Computed values

tetragonal SrSnO3 in I4/mcm, self-trapped electron; DFT-r2SCAN (remark: no self-trapped carrier was found); polaron binding energy 0.00 eV
tetragonal AgAuF4 in I4/mcm, tetragonal, self-trapped hole; DFT-r2SCAN; polaron binding energy 0.04 eV; height of the level above the top of the valence band 0.26 eV; lattice distortion energy 0.22 eV